DFT results

tetragonal Ni9InSb2 (P4/mmm) by r²SCAN -> mean density of states in a window of roughly ±0.4 eV centred on EF 0.649 states/eV per atom
CaZn (P63/mmc) by LDA -> mean density of states in a window of roughly ±0.4 eV centred on EF 0.725 states/eV per atom
tetragonal CaMg4Sn3 (P4/mmm), Cd replacing Mg (Cd_Mg), Cd doping level: 25% by r²SCAN -> mean density of states in a window of roughly ±0.4 eV centred on EF 0.241 states/eV per atom
trigonal VMo3Ga2C2 (P3m1), neutral Mo monovacancy (v_Mo) (site 2 of 3), simulation box of 32 atoms by HSE12s (remark: doubtful: the average over energy may be far from the value at the Fermi level itself, and can even change the other way) -> mean density of states in a window of roughly ±0.4 eV centred on EF 0.430 states/eV per atom
orthorhombic HfCuGaAl (Pmmm), neutral H at an interstitial site (H_i), simulation box of 32 atoms by HSEsol -> mean density of states in a window of roughly ±0.4 eV centred on EF 0.242 states/eV per atom
monoclinic Mo2Ru2CN (Pm) by TM -> mean density of states in a window of roughly ±0.4 eV centred on EF 0.610 states/eV per atom
cubic TaCo4Ag (F-43m), Au replacing Ag (Au_Ag), sublattice concentration 1/4 by HSE06 (remark: doubtful: the cells may be in different spin or electronic states, so their differences needn't come from the stated change) -> mean density of states in a window of roughly ±0.4 eV centred on EF 0.360 states/eV per atom, spin polarization near the Fermi level -20.73 %, total spin magnetic moment of the cell 23.95 μB, largest atomic spin magnetic moment 1.918 μB
tetragonal Hf3Ge2 (P4/mbm) by rev-vdW-DF2 -> mean density of states in a window of roughly ±0.4 eV centred on EF 0.667 states/eV per atom